- Ni(001) on C(110) (diamond structure): r²SCAN+rVV10 (remark: this method failed its lab check) work of separation 5.17 J/m², work of adhesion (at most twice the metal's surface energy) 5.17 J/m², contact angle 39 degrees [measured: Ni on C (graphite): work of adhesion 2.63 J/m² (1823 K, liquid metal, contact angle)]
- cubic TmAu(110)/orthorhombic Zn₂SnO₄(010) [spinel (110)]: r²SCAN+rVV10 (remark: this method failed a lab check: work of separation) work of separation 3.75 J/m²
- tetragonal Mo₂B(001)/orthorhombic La₂TiO₅(100): r²SCAN+rVV10 (remark: this method failed a lab check: work of separation) work of separation 2.11 J/m²
- tetragonal NbTe₄(100)/tetragonal WSi₂(001): r²SCAN+rVV10 work of separation 0.93 J/m², shortest distance across 2.55 Å, contact potential 0.06 eV
- tetragonal CdSnP₂(110)/cubic CdS(110): r²SCAN+rVV10 work of separation 1.31 J/m², shortest distance across 2.49 Å, interface dipole -0.06 eV
- Pa-3 CuS2(100) on Cmcm AgCuS(010): r²SCAN+rVV10 (remark: this method failed a lab check: work of separation) work of separation 0.59 J/m²
- orthorhombic CaB₂O₄(101)/orthorhombic La₄O₄Se₃(100): r²SCAN+rVV10 work of separation 0.94 J/m², shortest distance across 2.35 Å, interface dipole 0.82 eV
- rhombohedral SrSn₂As₂(0001)/orthorhombic Cu₃Sn(021): r²SCAN+rVV10 work of separation 0.78 J/m², shortest distance across 2.52 Å, contact potential -0.77 eV